AlB2-type NbB2 (P6/mmm), Br substituting for B, 12.5% Br / r²SCAN / ⟨d⟩ from the doped site to its 3 NNs: 2.926 Å / relative variation of the volume per atom: 55.27 %
SnSSe (No. 156), phosphorus on the selenium site (P_Se) (site 4 of 4), 25% P / r2SCAN+D3(BJ) (remark: doubtful: the cells may differ in a second way, such as a distortion that only some of them made, so their differences needn't come from the stated change) / ⟨d⟩ from the doped site to its 3 NNs: 2.551 Å / relative variation of the volume per atom: 0.091 %
In₅Ga₃Se₈ (No. 6), sulfur on the selenium site (S_Se) (site 8 of 8), 6.25% S / r2SCAN+D3(BJ) / ⟨d⟩ from the doped site to its 3 NNs: 2.520 Å
AlB2-type yttrium disilicide, lithium on the silicon site (Li_Si), 2.78% Li / r²SCAN (remark: doubtful: the k-mesh, or the interpolation on it, may be too coarse) / ⟨d⟩ from the doped site to its 3 NNs: 2.388 Å
PdZrWSe6, As substituting for Se (site 4 of 6) in a sheet, 1 in 18 / r²SCAN (remark: doubtful: the result may have an error that comes from the set-up or the analysis) / ⟨d⟩ from the doped site to its 3 NNs: 2.560 Å
wolframite-type nickel molybdate, silicon on the oxygen site (Si_O) (next to 2 Mo and 1 Ni), 1 in 32 / r²SCAN (remark: not the ground state; doubtful: a label or description may not fit the structure that was computed) / ⟨d⟩ from the doped site to its 3 NNs: 1.717 Å
RuB2 (Pmmn), Ga substituting for B, 6.25% Ga / r²SCAN (remark: doubtful) / ⟨d⟩ from the doped site to its 3 NNs: 2.120 Å